PET-MAD-S 1.6 (machine-learned potential) run on orthorhombic SnAlLaCa (Amm2) finished: formation energy from the elements = -0.63 eV per atom
r²SCAN run on Pd2Cu3Ni2 (R3m) finished: calculated band-gap energy = 0.00 eV
PBEsol run on tetragonal zinc nitride (Zn3N2) (I4/mmm), at the lattice parameters of Mn3N2 finished: average nearest-neighbor distance = 1.881 Å, mean first-shell distance ⟨R⟩ for the Zn site = 1.981 Å
HSEsol run on tetragonal Pt7ZrCa2P3 (I-4m2) finished: DOS within ~0.4 eV of E_F = 0.260 states/eV per atom
PBEsol run on monoclinic SnCu2SbBi2 (Cm) finished: calculated band-gap energy = 0.00 eV
PBEsol run on Ba2SiS4 (Ama2) finished: CBM effective mass = 0.87 m_0
PET-OMAD-S (machine-learned potential) run on Pb7SnS6Se2 (C2/m), -0.5% biaxial strain in the (100) plane finished: atomic volume = 26.0 Å^3/atom
PBEsol run on trigonal HfCu2P2 (P-3m1), -0.5% isotropic strain within the (0001) plane (remark: without LO-TO splitting) finished: highest Γ-point phonon frequency = 359 cm^-1
LDA run on TiAu (Pm-3m), on the lattice of WAu (remark: doubtful) finished: net magnetic moment μ = 0.00 Bohr magnetons per atom
HSE06+D3 run on triclinic C6H8O4 (P1) (remark: doubtful) finished: CBM effective mass = 2.45 m_0
PET-OMat-S (machine-learned potential) run on tetragonal SnK2I6 (P4/mnc) finished: relative energy vs. the Fm-3m polymorph = -19.93 meV/atom
r²SCAN run on WAlO4 (Immm), at 15 GPa (remark: doubtful: the cells may differ in a second way, such as a distortion that only some of them made, so their differences needn't come from the stated change) finished: longest W bond length in the first coordination shell = 2.038 Å, volumetric strain = -5.919 %